Q: What does HSEsol give for a (110) film of Y3Zn2Ga (about 8 Å thick)?
A: The calculated bandgap is 0.00 eV.